| compound | symmetry | case | method | result |
|---|---|---|---|---|
| MoTaHf2Si2 | Pmn21 | - | PBEsol | N(E) within ~0.4 eV of EF 0.299 states/eV per atom |
| MnMoTa2 (110) surface | P4/mmm | slab thickness = 11.0 Å | PBEsol | surface energy σ 3.0 J m-2 |